Crystal	Symmetry	Case	Functional	Remark	ΔΦ relative to the clean surface [eV]
Ru	P63/mmc	solute element Cu at the (0001)-oriented free surface, Cu incorporated substitutionally in the Ru edge row of the close-packed B ledge (triangular riser), line density 1/(8.1 Å), unreconstructed (01-19) vicinal face, terraces of mean width 10.5 Å bounded alternately by A and B ledges	PBEsol	converged only to about 0.04 eV	0.00